Calculated properties

initially bare α-quartz SiO2(0001), closed by siloxane bridges, after replacing 1.4 O per nm² by S, cell area 1.44 nm² by r2SCAN+rVV10 => mean Bader charge (added S bonded to 2 Si) -1.44 e, mean S-Si bond length (added S bonded to 2 Si) 2.076 Å
reaction MoCp2Cl2(g) + 2/3 BH3(g) → Mo(s) + 2 CpH(g) + 2/3 BCl3(g) by rev-vdW-DF2 (remark: this method missed its lab check, putting depositions too far uphill) => electronic reaction energy -0.41 eV, reaction free energy with each gas at 1 bar (200 °C) -1.30 eV, reaction free energy with each gas at 1 bar (300 °C) -1.48 eV, reaction free energy with each gas at 1 bar (400 °C) -1.65 eV
zinc-blende Si0.5Ge0.5 (No. 216), Co_Si defect, an ordered alloy, charge 0, spin 1/2, about C3v symmetry, nucleus: Ge with 3 Si at 2.39 to 2.41 Å and 1 Co at 2.40 Å, 2.4 Å from the atom with the most spin, mean of 3 alike by DD-PBE0 on HSE06 geometries (remark: may be spin-contaminated) => net spin on the atom (in its Voronoi cell) -0.070 electrons
gas-phase dissociative ionization e⁻ + Si(NMe2)(OH) → Si(OH) + NMe2⁺ (rearranged) + 2 e⁻ by PBE0-D3(BJ)//ωB97X-D3(BJ) (remark: not checked against measurements) => thermochemical threshold energy at 0 K 9.75 eV
(001) facet of monoclinic-phase HfO2, fluorinated to 7.6 bridging F per nm², C atom (bonded to 3 H and Si; one of 5 alike) of intact adsorbed SiMe3(NHSiMe3), areal coverage of 0.95 per square nanometer by PBEsol ΔSCF on r2SCAN+rVV10 geometries (remark: not checked against measurements; one of several forms of this termination; the surface is metastable, as it has a lower form) => core-level C 1s binding-energy shift (relative to C bonded to 3 H and Si in gaseous SiMe3(NHSiMe3)) 0.08 eV
one Ne atom on free-standing graphene with a four-atom hole (one C and its three neighbours) by RPBE-D3(0) on r2SCAN+rVV10 geometries (remark: r2SCAN+rVV10 missed its lab check on the few such cases measured) => adsorption energy (in its physisorption well, negative if bound) -0.026 eV
antipolar orthorhombic (Pbca) Hf0.5Zr0.5O2 with uncompensated vacancies on 1.56% of the O sites, clamped to the polar phase's (111) plane at -2% biaxial strain, in its own lowest orientation, one quasi-random Hf16Zr16O63 cell by LDA (remark: not checked against measurements) => shortest edge of the pseudocubic cell 4.940 Å, middle edge of the pseudocubic cell 4.970 Å, longest edge of the pseudocubic cell 5.154 Å
pristine GaAs(110), etch step (*As)2(*AsH)GaBr → the surface without it + GaBr(g) (GaBr leaving; once the site has reacted with 1 HBr), in-plane cell area of 1.35 nm² by r2SCAN+rVV10 (remark: a structure isn't fully relaxed; it's only for a move to another site; the saddle may be that of another motion) => zero-point correction to the activation barrier -0.05 eV
t-phase Hf0.75Zr0.25O2 (P42/nmc) with 6.25% Ga (cation-site basis) and 1.56% compensating O vacancies (O-site basis), fully relaxed, single Hf23Zr7Ga2O63 SQS by PBEsol (remark: not checked against measurements; the tetragonal cell is distorted, and is tetragonal only on average) => shortest edge of the pseudocubic cell 5.057 Å, middle edge of the pseudocubic cell 5.074 Å, longest edge of the pseudocubic cell 5.172 Å
the reaction CoCp(CO)2* → Co(cyclo[CCHCHCHCH])(CO)2* + H* on Si-terminated CoSi2(111) precovered with 2.0 (Cp) per nm², 1.49 nm² cell by harmonic transition-state theory on optB88-vdW//rev-vdW-DF2 (remark: the same calculation in rev-vdW-DF2 missed its lab check on clean surfaces' barriers; the layer rearranges into a higher form than its reference, and a lower one may exist; the search may have missed a lower arrangement of the layer; may be too fast, as any rise to the separated fragments isn't counted) => log10 of the forward rate constant in s⁻¹ (200 °C) 3.5, log10 of the forward rate constant in s⁻¹ (300 °C) 5.1, log10 of the forward rate constant in s⁻¹ (400 °C) 6.2, log10 of the reaction probability per collision from the gas (300 °C, if the layer doesn't block it) -2.0
α-gallium mononitride, V_Ga-Mg_Ga complex, N↑ − N↓ equivalent to 2 μB at q = 0 and 3 μB at q = -1, higher-lying local minimum at q = 0 by DD-r2SCAN (remark: may be a broken-symmetry spin state; the spin is unsure; such values missed their lab check) => relaxation energy (charge 0, from the geometry of charge -1) 0.59 eV, Huang Rhys factor (charge 0, from the geometry of charge -1) 15, effective phonon energy (charge 0, along the 0/-1 configuration coordinate) 34 meV, relaxation energy (charge -1, from the geometry of charge 0) 0.46 eV, Huang Rhys factor (charge -1, from the geometry of charge 0) 11, effective phonon energy (charge -1, along the 0/-1 configuration coordinate) 32 meV
zinc-blende InP (F-43m), Se on P's site next to a vacancy of In, in its lowest form at each charge by DD-r2SCAN => transition level above valence band (-1/-2) 0.74 eV, pressure coefficient of the transition level's height above the valence band (-1/-2) -27 meV/GPa, pressure coefficient of the transition level's depth below the conduction band (-1/-2) 115 meV/GPa
gas-phase Cu(Me-amd) + H -> Cu(CH3NC(CH2)NCH3) + H2, Me-amd: N,N'-dimethylacetamidinate by ωB97X-D3(BJ) => Hirshfeld charge on the Cu in the first product 0.38 e, H-H distance (new bond in the second product) 0.76 Å, H-H Mayer bond order (new bond in the second product) 1.00
periclase (magnesium monoxide), Ga_Mg-Ga_Mg complex, charge -1, spin 1/2, about C2h symmetry, nucleus: Ga with 5 O at 2.13 to 2.44 Å, part of the defect and with the most spin, mean of 2 alike by PBEsol on HSE06 geometries (remark: this charge is never the stable one; the isotropic part lacks core polarization) => isotropic ⁶⁹Ga hyperfine coupling a 4697 MHz, axial ⁶⁹Ga hyperfine coupling b (A∥ = a + 2b) 6.78 MHz
amorphous GaZnO_x (Ga/Zn = 2/1), Zn atom (bonded to 5 O; 3.75 Å from the defect) at an O vacancy (charge +2; the missing O was bonded to 3 Ga and 1 Zn; nearest metals Ga at 2.4 Å, Ga at 2.4 Å, Ga at 2.5 Å, Zn at 2.7 Å and Zn at 3.0 Å) by LAK on r2SCAN geometries (remark: such values missed their lab check; a learned potential made the glass; includes a lasting rearrangement of the glass; the sign means little, as η is near 1) => quadrupole coupling C_Q of ⁶⁷Zn -24.3 MHz
OH⁻/N(CH3)4⁺ attack on the Si–N bond of Si(OSiH3)(NH2)2–NHSiH3 (SiON cluster model) in water, associative route in 1 M pre-associated etchant with 3 extra explicit solvent waters by ωB97M-V/SMD//B3LYP-D4 (remark: this method missed its lab check) => Gibbs energy of the reactant complex relative to the separated reactants (25 °C) 27.1 kJ/mol, Gibbs energy of the first transition state relative to the separated reactants (Si-O forms, 25 °C) 48.0 kJ/mol, Gibbs energy of the first intermediate relative to the separated reactants (adduct, 25 °C) 7.6 kJ/mol, Gibbs energy of the second transition state relative to the separated reactants (H transfer, 25 °C) 48.0 kJ/mol, Gibbs energy of the second intermediate relative to the separated reactants (adduct, 25 °C) 44.6 kJ/mol, Gibbs energy of the third transition state relative to the separated reactants (Si-N breaks, 25 °C) 49.3 kJ/mol
TiB2 (P6/mmm), C trapped at a vacancy of B by PBEsol on rescaled r2SCAN geometries (remark: not checked against measurements) => log10 of the vacancies per host atom needed to trap half of the C (100 °C) -108.1, log10 of the vacancies per host atom needed to trap half of the C (400 °C) -59.7, log10 of the vacancies per host atom needed to trap half of the C (800 °C) -37.3
protolysis reaction NbCl5(g) + CH3C(O)OH(g) → Nb(CH3C(O)O)Cl4(g) + HCl(g) by transition-state theory with Eckart tunneling on CCSD(T)//ωB97X-D3(BJ) (remark: the same calculation in ωB97M-V missed its lab check on rates; overstated, as the saddle lies below the reactants; its basis overbinds saddles with such heavy atoms, so the barrier is probably too low) => log10 of the rate constant in cm³ molecule⁻¹ s⁻¹ (100 °C, high-pressure limit) -13.3, log10 of the rate constant in cm³ molecule⁻¹ s⁻¹ (200 °C, high-pressure limit) -13.4, log10 of the rate constant in cm³ molecule⁻¹ s⁻¹ (300 °C, high-pressure limit) -13.4, log10 of the rate constant in cm³ molecule⁻¹ s⁻¹ (400 °C, high-pressure limit) -13.4
aqueous conversion of [AsO(C2O4)(OH)]²⁻ (distorted seesaw, singlet, ligand bound by 2 carboxyl O) to [AsO(C2O4)(OH)]²⁻ (trigonal pyramidal, singlet, ligand bound by 1 carboxyl O), ligand, in any protonation state: oxalate by r2SCAN-D4/SMD//B3LYP-D4 with no outer waters (remark: not checked against measurements) => standard Gibbs energy change at 25 °C 2.8 kJ/mol
amorphous In-Ga-Zn oxide (In:Ga:Zn = 1:1:2), Ga atom (bonded to 4 O; 3.87 Å from the defect) at interstitial H (charge -1; as a hydroxyl; nearest metals Zn at 2.5 Å, Ga at 2.5 Å, Zn at 2.6 Å, Ga at 2.7 Å and Zn at 2.8 Å) by r²SCAN (remark: not checked against measurements; a learned potential made the glass; metals trap two of the electrons, and in HSE06 such forms are almost never as stable as charge +1; includes a lasting rearrangement of the glass; without the cell's charged background, about 0.2 eV higher per unit of positive charge; with the core hole its sign may differ) => initial-state Ga 1s binding-energy shift (relative to its element's mean in the defect-free film) -0.38 eV, initial-state Ga 1s binding-energy shift (relative to the same atom without the defect) 0.09 eV
amorphous mixed oxide of indium, gallium and zinc in the atomic proportions 2:1:3, Ga atom (bonded to 5 O; 2.65 Å from the defect) at an O vacancy holding one H (charge -1; as H on metal; the missing O was bonded to 3 In; nearest metals In at 2.1 Å, In at 2.6 Å, In at 2.6 Å, Ga at 2.6 Å and Ga at 3.1 Å) by LAK on r2SCAN geometries (remark: such values missed their lab check; a learned potential made the glass; the structure isn't a minimum in HSE06; it may ionize in a larger cell; metals trap two of the electrons, and in HSE06 such forms are almost never as stable as charge +1) => quadrupole coupling C_Q of ⁷¹Ga 18.4 MHz
antiferrodistortive strontium titanium oxide, Ir_Ti defect, charge 0, spin 1/2, about C1 symmetry, nucleus: Ir with 6 O at 1.95 to 2.01 Å, part of the defect and with the most spin by HSE06 (remark: transition-metal guests' couplings missed their lab check; much of the isotropic part may be the PAW potential's error; the PAW potential made test molecules' isotropic parts too large; some of the distortion may be the host's own; the orbital term is left out, and may be large; the isotropic part lacks core polarization; in a test radical the isotropic part was over 25% off the all-electron value) => isotropic ¹⁹³Ir hyperfine coupling a -81.1 MHz
bare Si(001) slab with the (2×1) reconstruction, band of the symmetric Ge-H stretch of GeH2 bonded to two Ge (one mode per cell) at the reacting site after the step Ge2H6(g) → Ge2H5* + H* (at the two atoms of one dimer (bare Ge and bare Ge)), simulation cell of 2.4 nm² by r2SCAN+rVV10 (remark: the product may have lower forms) => harmonic wavenumber 2099 cm-1, anharmonic wavenumber (Morse estimate) 2020 cm-1, harmonic wavenumber with D in place of H 1492 cm-1
Na at the coincidence interface of Cu(111) with Ru(0001), one solute atom per 0.72 nm², matched at 13:12 surface cells, rotated by 16.1°, Ru strained by -2.7% and -2.7% by PBEsol (remark: the same calculation in r2SCAN missed its lab check; an idealized interface, with no sites tried inside the Ru; the conductor would break within itself first) => Rice-Wang change in the work of separation per solute atom (negative if embrittling) (solute on the Ru fracture surface) -2.74 eV